Computed values

The band of the Si-O stretch of OH bonded to Si (one mode per cell) at the reacting site after the step Hf-O-H* + Hf(NMe2)4 → Hf-O-Hf(NMe2)3* + HNMe2 (earlier: HfCl4 binds at O-H and loses Cl as HCl, then H2O replaces the grafted group's Cl with OH, releasing HCl (three times)) on (101)-oriented alpha-cristobalite SiO2 with 4.9 Q3 Si-OH surface sites per nm² (cell area 1.6 nm²) was studied in rev-vdW-DF2 (remark: not checked against measurements; the product may have lower forms), where its infrared intensity per cell for polarization perpendicular to the surface equals 20 km/mol. Within GGA-PBEsol, the band of the symmetric N-C stretch of CH2 bonded to C and N (mixed with the antisymmetric Hf-N stretch of N bonded to two C and Hf; skeletal bend at N bonded to two C and Hf; the lower in wavenumber of 2 such; one mode per cell) at the reacting site after the step Si-H* + Hf(NEt2)4 → Si-Hf(NEt2)3* + HNEt2 on Si(100)-(2×1), with one H on each dimer atom (1.2 nm² cell) (remark: not checked against measurements; the product may have lower forms; rough, from few k-points) is found to have an integrated IR absorption intensity per cell, summed over both in-plane polarisations of 30 km/mol. Within r2SCAN+rVV10, the band of the antisymmetric C-H stretch of CH3 bonded to Si (6 modes per cell) at the reacting site before the step O-SiMe3* + Al2Me6 → O-Al2Me5* + SiMe4 (earlier: SiMe3(NMe2) binds at O-H and loses NMe2 as HNMe2) on hydroxyl-terminated α-Al2O3(0001) (15.3 μ-OH/nm²) (cell area 1.4 nm²) (remark: not checked against measurements) is found to have an infrared intensity per cell for polarization perpendicular to the surface of 32 km/mol. Within r2SCAN+rVV10, the band of the antisymmetric Hf-O stretch of OH bonded to two Hf (the lower in wavenumber of 2 such; one mode per cell) at the reacting site before the step O-HfCl3* + H2O → O-HfCl2(OH)* + HCl (earlier: HfCl4 binds at O-H and loses Cl as HCl) on amorphous HfO2 slab bearing 6.7 OH per square nanometer of surface (cell area 1.2 nm²) (remark: not checked against measurements; one small patch, and a learned potential made the glass) is found to have an infrared intensity per cell for polarization perpendicular to the surface of 26 km/mol. The band of the wag of NH2 bonded to Al and Hf (mixed with the twist of NH2 bonded to Al and Hf; one mode per cell) at the reacting site after the step N-H* + HfCl4 → N-HfCl3* + HCl on AlN(10-10) fully covered with Al–NH2 and N–H groups (one adsorbate per top-layer Al or N) (cell area 0.9 nm²) was studied in GGA-PBEsol (remark: not checked against measurements; the product may have lower forms; rough, from few k-points), where its integrated IR absorption intensity per cell, summed over both in-plane polarisations equals 130 km/mol. The band of the bend of OH bonded to In and Zn (the higher in wavenumber of 2 such; one mode per cell) at the reacting site after the step O-H* + O-SiH2(NEt2)* → (O)2SiH2* + HNEt2 (earlier: SiH2(NEt2)2 binds at O-H and loses NEt2 as HNEt2) on amorphous InGaZnO4 slab bearing 6.9 OH per square nanometer of surface (cell area 1.2 nm²) was studied in GGA-PBEsol (remark: not checked against measurements; one small patch, and a learned potential made the glass; the product may have lower forms), where its infrared intensity per cell for polarization perpendicular to the surface equals 0.4 km/mol. The band of the wag of NH2 bonded to Hf (mixed with the torsion of NH2 bonded to Hf; one mode per cell) at the reacting site after the step N-HfCl2(NH2)* + NH3 → N-HfCl(NH2)2* + HCl (earlier: HfCl4 binds at N-H and loses Cl as HCl, then NH3 replaces the grafted group's Cl with NH2, releasing HCl) on β-Si3N4(0001) surface terminated with 6.0 NH2 and 6.0 NH per nm² (cell area 1.5 nm²) was studied in rev-vdW-DF2 (remark: not checked against measurements; the product may have lower forms; less sure, as it couples to atoms that were held), where its infrared intensity per cell for polarization perpendicular to the surface equals 18 km/mol. Within rev-vdW-DF2, the band of the antisymmetric N-C stretch of CH3 bonded to N (mixed with the rock of CH3 bonded to N; the higher in wavenumber of 2 such; one mode per cell) at the reacting site after the step SiMe3* → SiMe2* + Me* (earlier: SiMe3(NMe2) dissociates at its bond to NMe2) on bare Al(111) (1.1 nm² cell) (remark: not checked against measurements; the product may have lower forms) is found to have an infrared intensity per cell for polarization perpendicular to the surface of 0.0 km/mol. Within rev-vdW-DF2, the band of the in-plane vibration of H bonded to three Ir (the lower in wavenumber of 2 such; one mode per cell) at the reacting site after the step Ru(EtCp)2 → C14H17Ru* + H* (Ru(EtCp)2 dissociates at a C-H bond of an ethyl's CH3) on adsorbate-free Ir(111) (cell area 1.0 nm²) (remark: not checked against measurements; the product may have lower forms) is found to have an infrared intensity per cell for polarization perpendicular to the surface of 0.0 km/mol. Within GGA-PBEsol, the band of the antisymmetric deformation of CH3 bonded to O (2 modes per cell) at the reacting site before the step OMe* + H* → MeOH (earlier: MeOH dissociates at a bond to H) on adsorbate-free Mo(110) (cell area 1.1 nm²) (remark: not checked against measurements) is found to have an infrared intensity per cell for polarization perpendicular to the surface of 0.2 km/mol. Within r2SCAN+rVV10, the band of the bend of SiH bonded to three Ge (2 modes per cell) at the reacting site before the step Si-H* + Hf(NEtMe)4 → Si-Hf(NEtMe)3* + HNEtMe on Si0.5Ge0.5(100)-(2×1), with one H on each dimer atom (1.2 nm² cell) (remark: not checked against measurements; one random arrangement of the alloy) is found to have an infrared intensity per cell for polarization perpendicular to the surface of 0.2 km/mol. Within GGA-PBEsol, the band of the rock of CH3 bonded to Si (the 3rd highest in wavenumber of 3 such; one mode per cell) at the reacting site after the step SiMe3(NMe2) → SiMe3* + NMe2* on bare GaN(10-10) (1.0 nm² cell) (remark: not checked against measurements; the product may have lower forms) is found to have an infrared intensity per cell for polarization perpendicular to the surface of 0.0 km/mol.